DFT results

Ni2HfSb (P63/mmc, #194)
functional: SevenNet-0 (machine-learned potential)
formation energy from the elements: -0.54 eV per atom